Calculated properties

1. Pd3NiCu2(110) surface (#123), 8.3-Å-thick slab: PET-OMat-S (machine-learned potential) γ_surf 1.49 J/m^2
2. NaCaCoH6 (F-43m), (110) surface, 4.9 Å film: DFT (PBEsol) γ_surf 0.57 J/m^2
3. Ti5Si (Cmmm), (100) surface, 9.8 Å film: hybrid DFT (HSE06) (remark: doubtful: it includes the strain energy of another functional's geometry) γ_surf 1.86 J/m^2
4. MgPtIn (I4mm), (100) surface, 13.9 Å film: r2SCAN+SOC (remark: doubtful: it includes the strain energy of another functional's geometry) γ_surf 1.21 J/m^2
5. ordered Cs0.4Li0.6Br(010) surface (#12), 8.7-Å-thick slab: PBEsol+D3(BJ) (remark: doubtful: it includes the strain energy of another functional's geometry) γ_surf 0.28 J/m^2
6. NpIrSn (P-62m), (10-10) surface, 12.6 Å film: SevenNet-0 (machine-learned potential) γ_surf 0.93 J/m^2
7. rock-salt cerium monoxide(001) surface, 12.3-Å-thick slab: hybrid DFT (HSE06) (remark: doubtful: it includes the strain energy of another functional's geometry) γ_surf 1.15 J/m^2
8. Cs2PtH4 (P42/mnm), (100) surface, 15.2 Å film: DFT (LDA) (remark: doubtful: it includes the strain energy of another functional's geometry) γ_surf 0.22 J/m^2
9. W3Mo2Ni (Amm2), (010) surface, 8.1 Å film: EAM (force field) γ_surf 2.64 J/m^2
10. Na4InBr5(100) surface (#87), 19.2-Å-thick slab: TM (remark: doubtful: it includes the strain energy of another functional's geometry) γ_surf 0.22 J/m^2
11. ordered Sc0.5Ga0.5N(010) surface (#12), 4.6-Å-thick slab: r2SCAN+rVV10 (remark: doubtful: the cell's symmetry or starting geometry may have kept it from a lower structure) γ_surf 2.99 J/m^2
12. ordered Cd0.8Zn0.2Te(010) surface (#8), 6.8-Å-thick slab: hybrid DFT (HSE06) γ_surf 0.26 J/m^2
13. Hf6C3N2O(100) surface (#12), 20.5-Å-thick slab: DFT (r2SCAN) γ_surf 2.07 J/m^2
14. YZnSn2(100) surface (#129), 4.3-Å-thick slab: r2SCAN+SOC (remark: doubtful: it includes the strain energy of another functional's geometry) γ_surf 0.88 J/m^2
15. SrTiF6 (R-3m), (11-20) surface, 7.2 Å film: hybrid DFT (HSE06) γ_surf 0.06 J/m^2
16. Fr2WOCl5(100) surface (#107), 10.7-Å-thick slab: PET-MAD-S 1.6 (machine-learned potential) γ_surf 0.19 J/m^2
17. Hf3RuZn2(110) surface (#123), 9.1-Å-thick slab: MACE-MPA-0 (machine-learned potential) γ_surf 1.66 J/m^2
18. Fe2CoPtB2(110) surface (#42), 3.7-Å-thick slab: PET-OMat-S (machine-learned potential) γ_surf 1.93 J/m^2
19. RhZn2Ga(0001) surface (#194), 4.0-Å-thick slab: HSE12s (remark: doubtful: it includes the strain energy of another functional's geometry) γ_surf 1.16 J/m^2
20. NiCo2Se4 (C2/m), (010) surface, 7.1 Å film: optPBE-vdW (remark: doubtful: it includes the strain energy of another functional's geometry) γ_surf 0.79 J/m^2
21. Ni3Fe(100) surface (#129), 6.1-Å-thick slab: BLYP (remark: doubtful: it includes the strain energy of another functional's geometry) γ_surf 1.95 J/m^2
22. BeZn3S2Se2(11-20) surface (#160), 9.5-Å-thick slab: hybrid DFT (HSE06) γ_surf 0.40 J/m^2
23. Ag2Al(001) surface (#15), 11.5-Å-thick slab: hybrid DFT (HSE06) (remark: doubtful: it includes the strain energy of another functional's geometry) γ_surf 0.81 J/m^2
24. Pt3SeTe5(10-10) surface (#157), 6.0-Å-thick slab: SG4 (remark: doubtful: it includes the strain energy of another functional's geometry) γ_surf 0.87 J/m^2
25. CaHfIr (P4/nmm), (100) surface, 11.2 Å film: r2SCAN+SOC (remark: doubtful: it includes the strain energy of another functional's geometry) γ_surf 1.33 J/m^2
26. CuZrP2(100) surface (#129), 5.3-Å-thick slab: DFT (r2SCAN) γ_surf 1.51 J/m^2
27. LaMoO4(010) surface (#15), 11.4-Å-thick slab: DFT (r2SCAN) γ_surf 0.85 J/m^2
28. KLi2AsBr6(11-20) surface (#148), 10.0-Å-thick slab: DFT (r2SCAN) (remark: doubtful: it includes the strain energy of another functional's geometry) γ_surf 0.17 J/m^2
29. Y3AsS2(10-10) surface (#164), 10.2-Å-thick slab: PET-OMAD-S (machine-learned potential) γ_surf 1.25 J/m^2
30. cobalt phosphoselenide(100) surface (#14), 11.1-Å-thick slab: PET-OMat-S (machine-learned potential) γ_surf 0.51 J/m^2
31. Co4Pt3Ni(010) surface (#71), 5.6-Å-thick slab: hybrid DFT (HSE06) (remark: doubtful: it includes the strain energy of another functional's geometry) γ_surf 1.69 J/m^2
32. Ca2Cu2AsSb(11-20) surface (#187), 4.3-Å-thick slab: hybrid DFT (HSE06) (remark: doubtful: it includes the strain energy of another functional's geometry) γ_surf 0.84 J/m^2